Simulation summary

NaNi2SnTe2 (space group P63/mmc); DFT (r2SCAN); ρ_calc 6.35 g/cm^3; cohesive energy 3.29 eV per atom; electronic density of states at the Fermi level N(EF) 0.477 per eV per atom
orthorhombic TaCoAs (space group Pnma); DFT (r2SCAN); ρ_calc 12.64 g/cm^3; E_hull (compound itself excluded from the hull) 64 meV per atom; cohesive energy 5.56 eV per atom; electronic density of states at the Fermi level N(EF) 0.40 per eV per atom
orthorhombic MgZnBe3Se3S2 (space group Cmc21); r2SCAN+rVV10; ρ_calc 3.75 g/cm^3; cohesive energy 4.02 eV per atom
hexagonal WRe3C2 (space group P-6m2); DFT (r2SCAN); ρ_calc 18.12 g/cm^3; E_hull (compound itself excluded from the hull) 14 meV per atom; cohesive energy 7.72 eV per atom; electronic density of states at the Fermi level N(EF) 0.23 per eV per atom
tetragonal Ti2Ir2SnTe (space group I-42d); DFT (r2SCAN); ρ_calc 10.38 g/cm^3; E_hull (compound itself excluded from the hull) -39 meV per atom; cohesive energy 5.68 eV per atom
monoclinic copper indium diselenide (space group P2/m); r2SCAN+rVV10; ρ_calc 5.90 g/cm^3; cohesive energy 3.48 eV per atom [lab value: CuInSe2 (I-42d): cohesive energy 3.239 eV per atom (mass spectrometry); CuInSe2 (chalcopyrite, I-42d): density 5.77 g/cm³]
monoclinic Cu2HfI6 (space group P21/c); r2SCAN+D4; ρ_calc 5.48 g/cm^3
TiS2 (space group C2/m); r2SCAN+rVV10; ρ_calc 2.99 g/cm^3; E_hull (compound itself excluded from the hull) 33 meV per atom; cohesive energy 5.17 eV per atom; electronic density of states at the Fermi level N(EF) 0.01 per eV per atom [lab value: TiS2 (P-3m1): density 3.22 g/cm³ (293 K), cohesive energy 4.94 eV per atom (heats of formation)]